According to rev-vdW-DF2//r²SCAN+rVV10, tetrakis(dimethylamido)hafnium adsorbed on a full inhibitor layer of butylamine (bound by BuNH2 → C4H10N* + ½ H2; 6.1 per nm²) on bare W(110) slab (slab cell with a surface area of 1.48 nm²) (remark: not checked against measurements) has a molecular E_ads, negative for exothermic adsorption of -0.51 eV.
According to ωB97M-V//r²SCAN+rVV10, (cyclopentadienyl)tris(dimethylamido)hafnium adsorbed on a full inhibitor layer of 2,2,6,6-tetramethyl-3,5-heptanedione (enol) (bound by Hthd + OH* → C11H19O2* + H2O; 1.4 per nm²) on a-SiO2 with an OH site density of 4.1 sites/nm² (slab cell with a surface area of 1.45 nm²) (remark: not checked against measurements; one patch of a glass that a learned potential made; the reference layer relaxed to a lower form; the slab has a lower form) has a molecular E_ads, negative for exothermic adsorption of -1.07 eV.
At the r²SCAN+rVV10 level, RuO4 adsorbed on H-passivated 4H-SiC(0001) with one H atom per top-layer Si (slab cell with a surface area of 0.98 nm²) (remark: not checked against measurements; on the hexagonally stacked one of this polytype's two terraces) shows a molecular E_ads, negative for exothermic adsorption of -0.28 eV.
According to optB88-vdW//r²SCAN+rVV10, H2O adsorbed on a full inhibitor layer of butanethiol (bound by BuSH + OH* → C4H9S* + H2O; 3.0 per nm²) on hydroxylated monoclinic ZrO2 (-111) surface with a bridging OH density of 4.5 nm⁻² (slab cell with a surface area of 1.33 nm²) (remark: r2SCAN+rVV10 missed its lab check on layers' densities and losses) has a molecular E_ads, negative for exothermic adsorption of -0.86 eV.
According to optB88-vdW//r²SCAN+rVV10, (1,3-cyclohexadiene)(p-cymene)ruthenium adsorbed on a full inhibitor layer of acetic acid (bound by AcOH + NH2* → C2H3O2* + NH3; 4.3 per nm²) on amorphous Si3N4 surface with 4.3 NH2 nm⁻² and 4.3 NH nm⁻² (slab cell with a surface area of 1.16 nm²) (remark: not checked against measurements; one patch of a glass that a learned potential made; the slab has a lower form) has a molecular E_ads, negative for exothermic adsorption of -1.23 eV.
According to HSE06-D3(BJ)//r²SCAN+rVV10, H2 adsorbed on amorphous HfO2 with 6.7 OH per nm², carrying the product of MoOCl4 → MoOCl3* + Cl* (1.19 nm² cell) (remark: not checked against measurements; one patch of a glass that a learned potential made; the precursor's own reaction is doubtful; the reference surface relaxed to a lower form) has a molecular E_ads, negative for exothermic adsorption of -0.04 eV.
According to r²SCAN+rVV10, HfCl4 adsorbed on a full inhibitor layer of bis(dimethylamino)dimethylsilane (bound by SiMe2(NMe2)2 → SiC6H17N2* + ½ H2; 2.0 per nm²) on bare Mo(110) slab (slab cell with a surface area of 1.54 nm²) (remark: not checked against measurements; it binds more strongly between the inhibitors) has a molecular E_ads, negative for exothermic adsorption of -0.52 eV.
According to RPBE//r²SCAN+rVV10, trimethylaluminium adsorbed on pristine (100) surface of TiN (slab cell with a surface area of 1.16 nm²) (remark: not checked against measurements) has a molecular E_ads, negative for exothermic adsorption of -0.50 eV.
At the optB88-vdW//r²SCAN+rVV10 level, HfCl4 adsorbed on a full inhibitor layer of acetic acid (bound by AcOH → C2H3O2* + ½ H2; 6.7 per nm²), less one molecule per cell, on bare Cu(111) (1.48 nm² cell) (remark: not checked against measurements; the inhibitors move aside, over an unknown barrier) shows a molecular E_ads, negative for exothermic adsorption of -2.08 eV.
According to r²SCAN+rVV10, HfCl4 adsorbed on a full inhibitor layer of acetic acid (bound by AcOH + OH* → C2H3O2* + H2O; 5.4 per nm²) on a-Al2O3 with an OH site density of 7.2 sites/nm² (slab cell with a surface area of 1.11 nm²) (remark: not checked against measurements; includes a rearrangement of the surface; one patch of a glass that a learned potential made; the reference layer relaxed to a lower form; the slab has a lower form) has a molecular E_ads, negative for exothermic adsorption of -1.88 eV.
At the optB88-vdW//r²SCAN+rVV10 level, RuO4 adsorbed on bare Pt(111) (1.07 nm² cell) (remark: not checked against measurements; a structure isn't fully relaxed; its electronic state is in doubt) shows a molecular E_ads, negative for exothermic adsorption of -1.82 eV.
According to ωB97M-V//r²SCAN+rVV10, tricarbonyl(trimethylenemethane)ruthenium adsorbed on a full inhibitor layer of acetic acid (bound by AcOH + OH* → C2H3O2* + H2O; 4.1 per nm²), less one molecule per cell, on a-TiO2 with an OH site density of 4.1 sites/nm² (slab cell with a surface area of 1.46 nm²) (remark: not checked against measurements; one patch of a glass that a learned potential made) has a molecular E_ads, negative for exothermic adsorption of -0.83 eV.
According to r²SCAN+rVV10, bis(cyclopentadienyl)dimethylhafnium adsorbed on wurtzite CoO(0001) with 5.7 bridging OH per nm² (a model of cobalt's native oxide) (1.40 nm² cell) (remark: not checked against measurements) has a molecular E_ads, negative for exothermic adsorption of -0.85 eV.
At the rev-vdW-DF2//r²SCAN+rVV10 level, butanoic acid adsorbed on bare Ru(0001) slab (slab cell with a surface area of 1.01 nm²) (remark: this method missed its lab check on desorption) shows a molecular E_ads, negative for exothermic adsorption of -1.04 eV.
At the optB88-vdW//r²SCAN+rVV10 level, tricarbonyl(trimethylenemethane)ruthenium adsorbed on a full inhibitor layer of ethanol (bound by EtOH → C2H5O* + ½ H2; 5.4 per nm²), less one molecule per cell, on bare Co(0001) (1.47 nm² cell) (remark: not checked against measurements; the reference layer relaxed to a lower form) shows a molecular E_ads, negative for exothermic adsorption of -0.64 eV.
At the ωB97M-V//r²SCAN+rVV10 level, tricarbonyl(trimethylenemethane)ruthenium adsorbed on a full inhibitor layer of butanethiol (bound by BuSH + OH* → C4H9S* + H2O; 3.1 per nm²), less one molecule per cell, on a-Ta2O5 with an OH site density of 4.7 sites/nm² (slab cell with a surface area of 1.27 nm²) (remark: not checked against measurements; one patch of a glass that a learned potential made; the slab has a lower form) shows a molecular E_ads, negative for exothermic adsorption of -1.05 eV.
According to optB88-vdW//r²SCAN+rVV10, H2 adsorbed on Cu2O(100) with 5.6 bridging OH per nm² (a model of copper's native oxide), carrying the product of O-H* + Ru(PhEt)(Et-chd) → O-Ru(PhEt)(Et-chd·H)* (slab cell with a surface area of 1.43 nm²) (remark: not checked against measurements) has a molecular E_ads, negative for exothermic adsorption of -0.13 eV.
At the r²SCAN+rVV10 level, bis(ethylcyclopentadienyl)ruthenium adsorbed on bare WC(0001), ending in W (0.88 nm² cell) (remark: not checked against measurements; crowded by its periodic images; the adsorbed molecule has a nearly broken bond) shows a molecular E_ads, negative for exothermic adsorption of -3.23 eV.
According to optB88-vdW//r²SCAN+rVV10, tetrakis(dimethylamido)hafnium adsorbed on a full inhibitor layer of (dimethylamino)trimethylsilane (bound by SiMe3(NMe2) + H* → SiC3H9* + C2H7N; 3.4 per nm²), less one molecule per cell, on a-InGaZnO4 with an OH site density of 6.9 sites/nm² (slab cell with a surface area of 1.16 nm²) (remark: not checked against measurements; one patch of a glass that a learned potential made; the slab has a lower form) has a molecular E_ads, negative for exothermic adsorption of -1.07 eV.
At the rev-vdW-DF2//r²SCAN+rVV10 level, H2 adsorbed on bare tetragonal W2N(001), of the β-Mo2N type (1.46 nm² cell) (remark: not checked against measurements; its electronic state is in doubt; the adsorbed molecule has a nearly broken bond; the slab has a lower form) shows a molecular E_ads, negative for exothermic adsorption of -0.66 eV.
At the r²SCAN+rVV10 level, HfCl4 adsorbed on a full inhibitor layer of (dimethylamino)trimethylsilane (bound by SiMe3(NMe2) + H* → SiC3H9* + C2H7N; 2.5 per nm²) on disordered RuO2 layer on Ru(0001), with 3.8 OH per nm² (a model of ruthenium's native oxide) (1.57 nm² cell) (remark: not checked against measurements; one patch of a glass that a learned potential made) shows a molecular E_ads, negative for exothermic adsorption of -0.45 eV.
According to rev-vdW-DF2//r²SCAN+rVV10, RuO4 adsorbed on amorphous WO3 with 4.1 × 10¹⁴ OH/cm² (model of W native oxide) (slab cell with a surface area of 1.46 nm²) (remark: not checked against measurements; one patch of a glass that a learned potential made) has a molecular E_ads, negative for exothermic adsorption of -0.49 eV.
At the optB88-vdW//r²SCAN+rVV10 level, bis(cyclopentadienyl)dihydridomolybdenum adsorbed on model native oxide of Mo: a-MoO3, 4.1 OH nm⁻² (slab cell with a surface area of 1.46 nm²) (remark: not checked against measurements; one patch of a glass that a learned potential made) shows a molecular E_ads, negative for exothermic adsorption of -2.05 eV.